Simulation summary

r²SCAN run on NaBaTeF (P4/nmm) finished: lowest zone-center optical phonon frequency (negative if imaginary) = 60.49 1/cm, one-third of the trace of the high-frequency dielectric tensor = 4.142, long-wavelength index of refraction (isotropic average) = 2.035, birefringence (ne − no) = -0.095
GGA-PBEsol run on LiAgTe (P6̄m2) finished: average DOS within approximately ±0.2 eV of the Fermi level = 0.070 states/eV per atom
r2SCAN+D3(BJ)-ATM run on Mg₂Zn₃HgO₆ (C2) finished: V/N = 10 Å^3/atom
r²SCAN run on SrAg₂PbCl₆ (R3̄), +1.5% uniaxial strain along [1-100] finished: strain energy = 0.347 meV/atom, stress along the uniaxial loading direction (positive for tension) = 0.252 GPa
GGA-PBEsol run on Ga₃AlN₃Sb (Cm), -1.2% biaxial strain in the (001) plane (remark: without LO-TO splitting) finished: highest-frequency Γ mode without LO–TO splitting = 603 1/cm
WC run on NiAs-type MgSe (P63/mmc), +3% biaxial strain in the (0001) plane, other dimensions held finished: theoretical VBM–CBM gap = 1.9 eV; vs observed: unstrained MgSe (zincblende, F-43m): band gap 4.0 eV
HSE run on AgSn₂ (R3̄m) (remark: doubtful) finished: average Fermi velocity = 10.67 10⁵ m/s
SG4 run on ordered In₀.₅Al₀.₅As₀.₇₅Sb₀.₂₅ (R3m), +3% uniaxial strain along [1-100], other dimensions held finished: lowest zone-center optical phonon frequency (negative if imaginary) = 27.98 1/cm
GGA-PBEsol run on ordered Mg₀.₅Hg₀.₅Te (Cm) finished: enthalpy of formation = -0.5 eV atom⁻¹
HSE run on YAgZnAl2 (I4mm), on the lattice of YCuZnAl2 finished: lowest zone-center optical phonon frequency (negative if imaginary) = 101.9 1/cm
GGA-PBEsol run on Cs2Pd2PtSe4 (Fmmm), -0.75% biaxial strain in the (010) plane (remark: without LO-TO splitting) finished: highest-frequency Γ mode without LO–TO splitting = 251 1/cm
EAM (force field) run on L12 TaCo3 (Pm-3m) finished: highest Γ-point phonon frequency of the simulation cell = 285.2 1/cm
GGA-PBEsol run on Sr₄GeSeI₂ (P2/m) finished: Hill shear modulus = 15.90 GPa, Young's modulus (Voigt–Reuss–Hill average) = 39.38 GPa, Poisson's ratio (Hill) = 0.239, aggregate compressional wave velocity VP = 3.216 km/s, shear sound speed (polycrystalline) = 1.884 km/s, ΘD (elastic) = 190.1 K
BLYP+D3 run on Rb₂Cs₂OBr₂ (I4/mmm) finished: incompressibility = 18 GPa
HSE run on NiPtAl₂ (P4/mmm), -0.8% uniaxial strain along [001] finished: theoretical VBM–CBM gap = 0.0 eV
HSE run on Mn₂IrGe (P4/mmm) finished: shear sound speed (polycrystalline) = 2.497 km/s, ΘD (elastic) = 339.8 K
GGA-PBEsol run on CsAuCdSe₂ (Cmme), -1.5% biaxial strain in the (001) plane finished: static dielectric constant κ = 11
WC run on ordered Sr₂MgSb₁.₅As₀.₅ (Cm) finished: enthalpy of formation = -1.1 eV atom⁻¹
MACE-MPA-0 (machine-learned potential) run on C15 LaNi2 (Fd-3m) (remark: without LO-TO splitting) finished: highest-frequency Γ mode without LO–TO splitting = 193 1/cm
r²SCAN run on Li2CaMg3Au6 (Cmmm) finished: average nearest-neighbor distance around Li (CN = 14) = 3.061 Å
vdW-DF3-opt2 run on NaHf₂N₃ (P3̄m1), +1% biaxial strain in the (0001) plane, other dimensions held (remark: without LO-TO splitting) finished: highest-frequency Γ mode without LO–TO splitting = 621 1/cm
vdW-DF-cx run on Y6Zn3AlGa2 (Immm), +3.6% uniaxial strain along [001] finished: average DOS within approximately ±0.4 eV of the Fermi level = 0.658 states/eV per atom
PET-OMat-S (machine-learned potential) run on Rh₃Ir (Pm3̄m), -3% uniaxial strain along [001] (remark: without LO-TO splitting) finished: highest-frequency Γ mode without LO–TO splitting = 230 1/cm
LDA run on InGaS₂Se (Cmc2₁), -2.25% uniaxial strain along [010] finished: V/N = 22 Å^3/atom